formula  case  method  remark  result
a free-standing (100) film of 8 cation layers cut from tetragonal (P42/nmc) Hf0.5Zr0.5O2  indexed on a 3.6 × 3.6 × 5.2 Å cell, Hf and Zr in alternate planes, with 3 × (O replaced by NH) on each face per 37 Å² cell  r²SCAN+rVV10  not checked against measurements; it may have no barrier to the lower form; sensitive to the arrangement of H; only metastable; the k-mesh can miss a band edge  mean electron affinity χ of the two faces, referenced to the bulk conduction band minimum 0.68 eV
unsupported (100) thin film of brookite-phase TiO₂ with 5 cation layers  indexed with a = 9.2 Å, b = 5.4 Å, c = 5.1 Å, no adsorbates  HSE06 on r²SCAN+rVV10 geometries  not checked against measurements; the k-mesh can miss a band edge  bulk-referenced EA on the higher-vacuum-level side of the slab 5.10 eV; electron affinity (EA) based on the bulk conduction band edge, on the side where the vacuum level is lower 4.94 eV
slab model of the orthorhombic Pbcn HfO₂ (001) surface (free-standing, 8 cation layers)  indexed with a = 4.9 Å, b = 5.7 Å, c = 5.2 Å, no adsorbates  one-shot HSE06 on r²SCAN+rVV10 orbitals and geometries  not checked against measurements; the k-mesh can miss a band edge  mean electron affinity χ of the two faces, referenced to the bulk conduction band minimum 1.82 eV
a free-standing (100) film of 6 cation layers cut from rock salt (Fm-3m) ZnO  bare  r²SCAN+rVV10  not checked against measurements; the k-mesh can miss a band edge  mean electron affinity χ of the two faces, referenced to the bulk conduction band minimum 3.75 eV
a free-standing (001) film of 6 cation layers cut from θ (C2/m) Al2O3  indexed on a 11.8 × 2.9 × 5.6 Å cell, 2×1 cell, with 1 H2O taken up on each face per 34 Å² cell  r²SCAN+rVV10  not checked against measurements; sensitive to the arrangement of H; the k-mesh can miss a band edge  mean electron affinity χ of the two faces, referenced to the bulk conduction band minimum 1.44 eV
unsupported 6-cation-layer ZrO₂ (001) slab cleaved from the tetragonal P42/nmc phase  1 O replaced with 1 NH per face per 26 Å² surface unit cell, indices based on a 3.6 × 3.6 × 5.2 Å unit cell  HSE06 on r²SCAN+rVV10 geometries  not checked against measurements; sensitive to the arrangement of H; the k-mesh can miss a band edge  mean electron affinity χ of the two faces, referenced to the bulk conduction band minimum 2.16 eV
β-Ga₂O₃ film (C2/m phase, (001) orientation, free-standing, 6 cation layers)  indexed on a 12.2 × 3.0 × 5.8 Å cell, 2×1 cell, with 1 × (O replaced by 2 Cl) on each face per 37 Å² cell  r²SCAN+rVV10  not checked against measurements; the k-mesh can miss a band edge  mean electron affinity χ of the two faces, referenced to the bulk conduction band minimum 4.95 eV